DFT results

When Na₃Li₃Lu₄O₉ (space group P2/m, monoclinic) is calculated with HSE06, of the electrons alone, at long wavelengths, the Δn is 0.167 and the optical refractive index is 1.788. We ran r2SCANh, of the electrons alone, at long wavelengths on YTiTaO₆ (space group Cm, monoclinic) and found that its Δn is 0.148 and its optical refractive index is 2.036. We ran r2SCAN0, of the electrons alone, at long wavelengths on orthorhombic Ba₂SiO₄ (space group Pnma, orthorhombic) and found that its Δn is 0.027 and its optical refractive index is 1.764. Experiment gives Ba2SiO4 (Pnma) a refractive index of 1.81 (at 589 nm, least principal value). When HgBe3Te4 (space group C2) is calculated with HSEsol, of the electrons alone, at long wavelengths, the Δn is 0.027 and the optical refractive index is 2.795. When CdGaAlSiAs₄ (space group I-4, tetragonal) is calculated with r2SCANh, of the electrons alone, at long wavelengths, the Δn is 0.009 and the optical refractive index is 3.139. When MoO(OH) (space group R3m, rhombohedral) is calculated with HSE06, on the structure from r2SCAN+U, of the electrons alone, at long wavelengths, the Δn is 0.263 and the optical refractive index is 2.067. When P (space group Cmc2₁, orthorhombic) is calculated with HSEsol, of the electrons alone, at long wavelengths, the Δn is 0.662 and the optical refractive index is 2.686. Experiment gives P (black phosphorus, Cmce) a size of the birefringence of 0.245 (at 520 nm). Experiment gives P (white, I-43m) a refractive index of 2.144 (at 589 nm, 298 K). When YWN3 (space group C2/c) is calculated with HSE06, of the electrons alone, at long wavelengths, the Δn is 0.156 and the optical refractive index is 2.450. We ran r2SCAN, of the electrons alone, at long wavelengths on HfZrO₄ (space group P2/c, monoclinic) and found that its Δn is 0.084 and its optical refractive index is 2.131. We ran r2SCANh, of the electrons alone, at long wavelengths on BaTaNbO₆ (space group P-1, triclinic) and found that its Δn is 0.255 and its optical refractive index is 1.914. We ran HSE06, on the structure from r2SCAN, of the electrons alone, at long wavelengths on Gd2Hf2O7 (space group Fd-3m) and found that its Δn is 0.000 and its optical refractive index is 2.014. When Cu₂MgO₃ (space group Pmmn, orthorhombic) is calculated with HSE06, on the structure from r2SCAN+U+rVV10, of the electrons alone, at long wavelengths, the Δn is 0.422 and the optical refractive index is 2.187. When CsPr₂LuRe₂O₁₂ (space group R-3, rhombohedral) is calculated with r2SCAN0, of the electrons alone, at long wavelengths, the Δn is 0.190 and the optical refractive index is 1.711. We ran r2SCAN, of the electrons alone, at long wavelengths on BeGaAsTe (space group P3m1) and found that its Δn is 0.017 and its optical refractive index is 2.999. We ran r2SCAN, of the electrons alone, at long wavelengths on AlBO₃ (space group C2/c, monoclinic) and found that its Δn is 0.063 and its optical refractive index is 1.596. When SrSiTeO6 (space group P312) is calculated with r2SCAN, of the electrons alone, at long wavelengths, the Δn is 0.135 and the optical refractive index is 1.767. We ran r2SCAN, of the electrons alone, at long wavelengths on ZnIn₂GeN₄ (space group I-42m, tetragonal) and found that its Δn is 0.005 and its optical refractive index is 2.649. When Li₂Ti₃Pd₂AuInAl₂ (space group Imm2, orthorhombic) is calculated with B3LYP, of the electrons alone, at long wavelengths, the Δn is 0.110 and the optical refractive index is 4.837. When 6H-BaTiO₃ is calculated with HSE06, of the electrons alone, at long wavelengths, the Δn is 0.054 and the optical refractive index is 2.227. Experimentally, BaTiO3 (P63/mmc) has a refractive index of 2.2 (hexagonal, mean index). Experimentally, BaTiO3 (P4mm) has a size of the birefringence of 0.064 (single crystal, at 600 nm). When Al3O3(PO4) (space group P31m) is calculated with r2SCAN, of the electrons alone, at long wavelengths, the Δn is 0.029 and the optical refractive index is 1.581. We ran r2SCAN, of the electrons alone, at long wavelengths on MgGaSiN3 (space group Cc) and found that its Δn is 0.027 and its optical refractive index is 2.115. We ran HSEsol, of the electrons alone, at long wavelengths on CdZnP₄ (space group C222₁, orthorhombic) and found that its Δn is 0.254 and its optical refractive index is 3.735. We ran r2SCANh, of the electrons alone, at long wavelengths on Ba₂TiTa₂O₆(BO₃)₂ (space group R-3, rhombohedral) and found that its Δn is 0.229 and its optical refractive index is 1.922. We ran r2SCAN+U, of the electrons alone, at long wavelengths on brannerite-type ZnV₂O₆ (space group C2/m, monoclinic) and found that its Δn is 0.267 and its optical refractive index is 2.307. When KNa5(PO4)2 (space group P21) is calculated with r2SCAN, of the electrons alone, at long wavelengths, the Δn is 0.004 and the optical refractive index is 1.483. We ran r2SCAN0, of the electrons alone, at long wavelengths on Rb₂HfO₃ (space group Cmcm, orthorhombic) and found that its Δn is 0.064 and its optical refractive index is 1.673. When majindeite (Mg₂Mo₃O₈) is calculated with HSE06, of the electrons alone, at long wavelengths, the Δn is 0.573 and the optical refractive index is 2.259. When La₂WO₆ (space group P31c, trigonal) is calculated with r2SCANh, of the electrons alone, at long wavelengths, the Δn is 0.136 and the optical refractive index is 2.178. We ran r2SCAN, of the electrons alone, at long wavelengths on NaTaO₃ (space group R3c, rhombohedral) and found that its Δn is 0.006 and its optical refractive index is 2.146. We ran r2SCAN, of the electrons alone, at long wavelengths on BiGaO3 (space group R3c) and found that its Δn is 0.066 and its optical refractive index is 2.348. We ran r2SCAN, of the electrons alone, at long wavelengths on KMgPO₄ (space group Pna2₁, orthorhombic) and found that its Δn is 0.010 and its optical refractive index is 1.506. We ran r2SCAN, of the electrons alone, at long wavelengths on Sc₆WO₁₂ (space group R-3, rhombohedral) and found that its Δn is 0.053 and its optical refractive index is 2.226.